Ti_Zr in the TiN(001)/m-ZrO2(010)/TiN(001) stack, 2.0 Å from the terminating plane of the electrode at interface 1, local bonding 1 N + 6 O, density per area 9.2×10¹³ cm⁻²
functional: DFT (PBEsol)
remark: one site in one model; the oxide holds a little charge at the Fermi level; only its sign was checked against measurements
electron Schottky barrier shift (positive if the effective work function rises): 0.25 eV

zinc blende boron nitride, H_i, in the q = -1 charge state
functional: r2SCAN meta-GGA
Bader charge on a single B atom at 1.2 Å from the defect centre: 2.10 e
⟨q_Bader⟩ over 3 B atoms at 1.6 Å from the defect centre: 2.19 e
⟨q_Bader⟩ over 6 N atoms at 1.9 Å from the defect centre: -2.21 e
⟨q_Bader⟩ over 5 B atoms at 3.0 Å from the defect centre: 2.20 e
Bader charge on a single N atom at 3.2 Å from the defect centre: -2.15 e
⟨q_Bader⟩ over 3 B atoms at 3.9 Å from the defect centre: 2.20 e

gas-phase reaction Zn(OEt)2 + H2S → Zn(OEt)(SH) + EtOH
functional: r2SCAN-D4//PBE0-D3(BJ)
remark: not checked against measurements
ΔH(298 K) of reaction: -56.1 kJ/mol

the gas-phase reaction Ti(NMe2)3(OCH2CF3) → Ti(NMe2)3 + OCH2CF3
functional: a collision-limit estimate on CCSD(T)//PBE0-D3(BJ)
remark: not checked against measurements
log10(k∞,max/s⁻¹) at 200 °C: -32.9
log10(k∞,max/s⁻¹) at 300 °C: -23.6
log10(k∞,max/s⁻¹) at 400 °C: -17.1

gaseous PtOCl2, name: dichlorooxoplatinum
functional: CCSD(T)//ωB97X-D3(BJ)
remark: not checked against measurements; a ground state's spin is unsure
adiabatic ionization energy: 9.78 eV
vertical electron affinity: 3.59 eV
adiabatic electron affinity: 3.84 eV

Si(NH2)F2-N(SiH3)2 + H3O⁺ acid hydrolysis reaction in water (Si–N cleavage, silicon nitride cluster model), 3 additional explicit H₂O, etchant at 1 mol L⁻¹, associative reaction path
functional: ωB97M-V/C-PCM//B3LYP-D4
remark: this method missed its lab check; ωB97M-V's Si-N barriers are far below those from measured etch rates
Gibbs free energy barrier at 25 °C (largest rise from the reactants or any preceding minimum): 31.3 kJ/mol
log₁₀(k_TST/s⁻¹) per bond (25 °C, [etchant] = 1 M): 7.3

coherent rutile TiO2/ZrO2 multilayer with periodic (101) stacking, 2 + 1 cation layers per period, relaxed at zero stress, P21/c, referred to the ideal rutile unit cell axes
functional: DFT (PBEsol)
remark: not checked against measurements; the rutile cell can't hold a distortion that may lower it
unit-cell dimension a: 4.670 Å
lattice parameter b: 4.685 Å
lattice constant c: 3.050 Å
volume per formula unit: 33.36 Å3
maximum deviation of the cell angles from 90°: 0.3 °

layer of (100)-oriented o-Hf0.5Zr0.5O2 with an amorphous SiO2 underlayer, Zr atom (bonded to 6 O at 1.99 to 2.20 Å; 2.4 Å from the defect's centre; 3.8 Å into the orthorhombic Hf0.5Zr0.5O2 from the interface) at an O vacancy (charge +2; 3.0 Å into the orthorhombic Hf0.5Zr0.5O2 from the interface) in a stack
functional: PBEsol ΔSCF on HSE06 geometries
remark: atoms' shifts narrowly missed their lab check; one small model of the interface; the alloy is an ordered stand-in
Zr 3d chemical shift relative to the same atom in the absence of the defect: 0.39 eV
initial-state contribution to the Zr 3d core-level shift relative to the same atom without the defect: 0.43 eV
screening part of the defect-induced Zr 3d core-level shift (same atom, with vs. without the defect): -0.04 eV

dissociative (e,2e) reaction of gas-phase SnO(OH)2 leading to neutral Sn(OH)2 and the O⁺ ion
functional: B2GP-PLYP-D3(BJ)//ωB97X-D3(BJ)
remark: not checked against measurements
Eth (thermochemical, 0 K): 16.01 eV

hafnium zirconate (Pc, #7), V_O–H_i complex, polar o-phase, (001) planes stacked Hf/Zr/Hf/Zr, q = -1, O site with 2 × d(Hf–O) of 2.13–2.25 Å and 2 × d(Zr–O) of 2.13–2.26 Å
functional: r2SCAN meta-GGA
remark: such values missed their lab check, which had only other elements; the frozen core may make Hf's shifts 10 to 20% too large
initial-state Hf 4f core-level binding energy shift relative to the pristine crystal for an atom 2.1 Å from the defect center: -0.36 eV
initial-state Hf 4f core-level binding energy shift relative to the pristine crystal for an atom 2.6 Å from the defect center: -0.66 eV

asymmetric 51.7° grain boundary (6 -8 5)/(2 0 -1) (Σ25) in fcc Cu
functional: DFT (PBEsol)
remark: not checked against measurements
grain boundary energy per unit area: 0.95 J/m²

CFCO* fragmentation step giving CF* + CO* on an Rh(211) slab
functional: RPBE//rev-vdW-DF2
remark: not checked against measurements
energy of reaction with all species adsorbed separately: -1.37 eV

Si(110) covered with hydrogen except at the reacting site, band of the Si-B stretch of BH2 bonded to Si (mixed with the motion of the slab's own bonds; one mode per cell) at the reacting site after the step BH3(g) → BH2* + H* (at two bonded surface atoms (bare Si and bare Si)), supercell cross-section 1.3 nm²
functional: rev-vdW-DF2
remark: the product may have lower forms
harmonic normal-mode frequency: 659 cm^-1

gas-phase reaction W(tBu)Cl5 → WCl5 + tBu
functional: ωB97M(2)//PBE0-D3(BJ)
remark: spin-orbit coupling is treated only roughly
bond dissociation enthalpy at 298 K: 77.0 kJ/mol

gaseous SeH(tBu), name: (tert-butyl)hydridoselenium
functional: B2GP-PLYP-D3(BJ)//ωB97X-D3(BJ)
IP_vert: 8.56 eV

zinc-blende GaSb (F-43m), interstitial Zn
functional: HSE06 hybrid DFT
remark: a lower state may be missing; this method missed its lab check
maximum stable charge state: 1 e
lowest stable defect charge state: 0.00 e

surface reaction Ir(C2H5)Cl2_ads → Ir(C2H4)Cl2_ads + H_ads on single-crystal Ir(111)
functional: harmonic transition-state theory on RPBE//rev-vdW-DF2
remark: further bonds break past the saddle
log10 k_fwd (s⁻¹) at 200 °C: 11.7
log10 k_fwd (s⁻¹) at 300 °C: 11.9
log10 k_fwd (s⁻¹) at 400 °C: 12.0
log10 kb (s⁻¹ per site, unit coverages) at 300 °C: 10.4

zinc blende AlN with Yb on 25% of the cation sites, stress-free, one quasi-random Al36Yb12N48 cell
functional: DFT (PBEsol)
remark: not checked against measurements
a-axis length: 4.562 Å

isolated neutral C–Ga atom pair, lowest electronic state found, classical scattering, repulsive part of the potential, vs. center-of-mass energy
functional: scalar-relativistic r2SCAN
remark: not checked against measurements
transport cross-section σtr at E = 100 eV: 2.11 Å²
transport cross-section σtr at E = 300 eV: 1.15 Å²
transport cross-section σtr at E = 1000 eV: 0.547 Å²
transport cross-section σtr at E = 3000 eV: 0.226 Å²

Si2ON2 (Cmc21), Ru on Si's site, in the growth that favours it most, with chemical potentials relative to the elements of 0 eV for Ru and -1.69 eV for Si
functional: r2SCAN with HSE06 band edges
remark: not converged with the cell's size; not checked against measurements
formation energy in the +2 charge state with the Fermi level at the valence band maximum: 3.31 eV
formation energy in the +1 charge state with the Fermi level at the valence band maximum: 3.55 eV
formation energy in the 0 charge state with the Fermi level at the valence band maximum: 5.32 eV
formation energy in the -1 charge state with the Fermi level at the valence band maximum: 9.09 eV
formation energy in the -2 charge state with the Fermi level at the valence band maximum: 14.21 eV
defect formation energy with EF halfway between the VBM and CBM: 5.32 eV

amorphous indium gallium zinc oxide with an atomic ratio of In:Ga:Zn = 10:1:1, In atom (bonded to 4 O; 3.68 Å from the defect) at interstitial H (charge -1; as H on metal; nearest metals In at 1.8 Å, In at 1.9 Å, Ga at 3.1 Å, Ga at 3.3 Å and In at 3.3 Å)
functional: HSE06 on r2SCAN geometries
remark: such values missed their lab check, which had only other elements; a learned potential made the glass; usually not the lowest form at this charge; includes a lasting rearrangement of the glass
nuclear quadrupole interaction constant C_Q(¹¹⁵In): 170 MHz

bare Mo(110) surface, ordered monolayer of the amine C4H11N (R-NH2 → RNH2*, R = butyl), Γ = 3.58 molecules nm⁻², 1/cell
functional: rev-vdW-DF2
remark: this kind of calculation missed its lab check; such changes were mostly too negative
work function shift relative to the uncoated surface: -2.36 eV

β-gallium sesquioxide, Re_Ga, minimum-energy configuration at every charge state
functional: DD-r2SCAN
remark: the supercell may bias an open shell's anisotropy; not checked against measurements
strain derivative of the defect formation energy, dE_f/dε, for biaxial tension in the (001) plane, q = +1, EF at the VBM: -81 meV/%
strain derivative of the defect formation energy under uniaxial tension along [100], charge state +1, Fermi level at the VBM: -10 meV/%

bare monoclinic HfO2(-111), band of the rock of CH3 bonded to Si (the highest in wavenumber of 3 such; 3 modes per cell) at the reacting site after the step SiMe3(NMe2) → SiMe3* + NMe2*, 1.3 nm² cell
functional: rev-vdW-DF2
remark: such values missed their lab check in r2SCAN+rVV10; the product may have lower forms
intensity-weighted average harmonic wavenumber: 828 cm^-1